GGA-PBE run on Pd2PtCo3O6 (C2/m), at 2.5 GPa finished: a-axis lattice constant = 11.99 angstrom, lattice constant b = 2.844 angstrom, c-axis length = 8.858 angstrom, theoretical density = 9.052 g/cm³, ⟨dNN⟩ = 1.929 angstrom, d_min(Pt–first shell) = 1.997 angstrom